First-principles data

With r2SCAN on HSE06 geometries, we obtain for a Mn–Sc defect pair (Mn(Ga)–Sc(Ga)) in wurtzite GaN in P6₃mc (charge -1, spin 5/2, about Cs symmetry, nucleus: Ga with 4 N at 1.90 to 1.96 Å, 3.18 Å from the atom with the most spin, mean of 2 alike) a C_Q(⁶⁹Ga) of -12.4 MHz and a net spin within the atom's Voronoi cell of 0.011 electrons.